O-covered Ir(111) (0.25 ML, fcc sites, 2×2), surface Ir atom (bonded to H and 9 Ir; 1.2 Å below the adsorbate-free surface's top heavy atom) beside intact adsorbed SiMe4, at a coverage of 0.98/nm²
functional: r²SCAN on r²SCAN+rVV10 geometries
Bader charge of Ir (ground state): 0.00 e
Bader charge of Ir (with the core hole, counting its charge): -0.15 e